Computed values

Compound, Space group, Theory, Bulk modulus B0 [GPa]
ZrTi2Mn, P4/mmm, r2SCAN, 127
HfTeSe4, "P2/m, #10", r2SCAN+rVV10, 32
BaCdSbH, "P4/nmm, #129", r2SCAN+rVV10, 37
Ni2FeO4, "Fd-3m, #227", r2SCAN+U, 194
Ti3Ga2Al3, "Pmmm, #47", r2SCAN, 119
Ti4Ir7Si6, "Im-3m, #229", r2SCAN, 236
Ca5Si2As, "I4/mcm, #140", r2SCAN, 45
KMo3O6(PO4)2, "P21/m, #11", r2SCAN+U, 44
BaSb2O6, "P-31m, #162", r2SCAN, 96
Sc4Pt3Zn, R-3m, r2SCAN, 130
CuGaRhS4, "P4122, #91", r2SCAN, 103
HfTiNbAu, "P4mm, #99", r2SCAN, 146
Zr6Al7, "R-3m, #166", r2SCAN, 116
Sr2MgPt, "R3m, #160", r2SCAN+rVV10, 25
AgP3O9, "C2221, #20", r2SCAN, 60
CaSn(H2PO2)6, "R-3, #148", r2SCAN+rVV10, 17